With r²SCAN, we obtain for Hf15NbO32 [P1] a theoretical band gap of 0.66 eV.